Calculated properties

Al1 Ga1 Sb2 (#115), Sb vacancy / HSE06 / transition level above valence band (-2/-3) 0.85 eV / transition level below conduction band (-2/-3) 0.25 eV
tetragonal double perovskite Sr₂CaWO₆, O vacancy, crystallographic site 4e, x/a = 0, y/b = 0, z/c = 0.27 / DD-RSH-CAM (remark: further charges may be stable; The perfect crystal gains by a distortion that a defect or a carrier set off in another calculation, so it is probably unstable at 0 K, and these numbers are for the undistorted form) / transition level above valence band (+2/+1) 4.60 eV / transition level below conduction band (+2/+1) 1.29 eV / transition level above valence band (+1/0) 5.22 eV / transition level below conduction band (+1/0) 0.68 eV
Ge1 Mg2 S4 (#62), Li-on-Mg substitution, 4c position, (x, y, z) = (0.23, 0.25, 0.5) / DD-RSH-CAM / transition level above valence band (+1/-1) 1.19 eV / transition level below conduction band (+1/-1) 3.07 eV
LiZn(CO₃)(OH) (#31), F-on-O substitution, on the 2a site, fractional coordinates 0, 0.53, 0.94 / r2SCAN with HSE06 band edges / transition level above valence band (+1/-1) 3.82 eV / transition level below conduction band (+1/-1) 2.11 eV
silver tetrafluoroaurate (#140), F self-interstitial / HSE06 / transition level above valence band (0/-1) 1.16 eV / transition level below conduction band (0/-1) 1.50 eV
B2 Ba1 Se6 (#64), Sb-on-Se substitution, Wyckoff site 16g, x = 0.21, y = 0.19, z = 0.59 / HSE06 / transition level above valence band (+1/0) 0.95 eV / transition level below conduction band (+1/0) 1.76 eV / transition level above valence band (0/-1) 1.35 eV / transition level below conduction band (0/-1) 1.36 eV
magnesium carbodiimide (#194), Li interstitial defect / r2SCAN with HSE06 band edges (remark: further charges may be stable) / transition level above valence band (+1/0) 3.62 eV / transition level below conduction band (+1/0) 1.35 eV
Ag2MgGeO4 (I-4), Ag on Mg's site / DD-RSH-CAM (remark: further charges may be stable) / transition level above valence band (0/-1) 2.06 eV / transition level below conduction band (0/-1) 1.34 eV
4H-carborundum, Mn interstitial defect / r2SCAN with HSE06 band edges (remark: further charges may be stable) / transition level above valence band (+2/+1) 0.99 eV / transition level below conduction band (+2/+1) 2.15 eV / transition level above valence band (+1/0) 2.49 eV / transition level below conduction band (+1/0) 0.65 eV / transition level above valence band (0/-1) 2.60 eV / transition level below conduction band (0/-1) 0.54 eV
OsGa3 (P42/mnm), interstitial H / r2SCAN with HSE06 band edges / transition level above valence band (+1/-1) 0.86 eV / transition level below conduction band (+1/-1) 0.28 eV
monoclinic hafnium dioxide (#14), complex formed by a N-on-O substitution and a H interstitial defect / r2SCAN / transition level above valence band (+2/0) 0.76 eV / transition level above valence band (0/-2) 3.77 eV
Cu2Al2Se3S (C2), Se vacancy, site 2a at 0 0.73 0 / HSE06 / transition level above valence band (+2/0) 0.61 eV / transition level below conduction band (+2/0) 1.85 eV / transition level above valence band (0/-1) 1.61 eV / transition level below conduction band (0/-1) 0.85 eV / transition level above valence band (-1/-2) 2.10 eV / transition level below conduction band (-1/-2) 0.36 eV
C₁₅H₁₀Cl₂O (#2), F-on-O substitution / HSE06 / transition level above valence band (+1/0) 1.13 eV / transition level below conduction band (+1/0) 1.83 eV
chalcopyrite BeSnP₂, Sn antisite on the P site / DD-RSH-CAM / transition level above valence band (+1/0) 0.41 eV / transition level below conduction band (+1/0) 1.28 eV / transition level above valence band (0/-1) 0.93 eV / transition level below conduction band (0/-1) 0.77 eV
aluminium thiophosphate (#112), Mg-on-Al substitution / r2SCAN+rVV10 with HSE06 band edges / transition level above valence band (0/-1) 1.19 eV / transition level below conduction band (0/-1) 2.53 eV
Ba2 O1 Se1 (#31), H interstitial defect / r2SCAN+rVV10 with HSE06 band edges / transition level above valence band (+1/-1) 2.08 eV / transition level below conduction band (+1/-1) 0.82 eV
Hg1 In4 P4 S1 (#160), S vacancy / r2SCAN+rVV10 with HSE06 band edges / transition level above valence band (+2/0) 0.37 eV / transition level below conduction band (+2/0) 0.80 eV
Ca2 O8 Zr3 (#12), Zr self-interstitial / r2SCAN with HSE06 band edges (remark: further charges may be stable) / transition level above valence band (+1/0) 4.57 eV / transition level below conduction band (+1/0) 0.83 eV
sinoite (disilicon dinitride oxide), complex formed by a N antisite on the O site and a N antisite on the O site / r2SCAN / transition level above valence band (+2/+1) -0.40 eV / transition level above valence band (+1/0) 1.13 eV / transition level above valence band (0/-2) 1.89 eV
Sr(NO3)2 (Pa-3), O vacancy / r2SCAN with HSE06 band edges / transition level above valence band (+1/0) 1.41 eV / transition level below conduction band (+1/0) 4.47 eV
beta-calcium tetraborate, Si-on-B substitution, Wyckoff 4b, (x, y, z) = (0.12, 0.67, 0.49) / r2SCAN with HSE06 band edges / transition level above valence band (+1/-1) 6.08 eV / transition level below conduction band (+1/-1) 2.51 eV / transition level above valence band (-1/-3) 7.09 eV / transition level below conduction band (-1/-3) 1.50 eV
SrCuSF (P4/nmm), interstitial F / HSE06 (remark: further charges may be stable) / transition level above valence band (0/-1) 0.41 eV / transition level below conduction band (0/-1) 2.46 eV
AgAlO2 (P63/mmc), C on O's site / DD-RSH-CAM / transition level above valence band (+1/0) 1.23 eV / transition level below conduction band (+1/0) 2.30 eV / transition level above valence band (0/-1) 2.98 eV / transition level below conduction band (0/-1) 0.55 eV
Cu2HgSiTe3S (Cm), P on Si's site / HSE06 / transition level above valence band (+1/0) 0.78 eV / transition level below conduction band (+1/0) 0.01 eV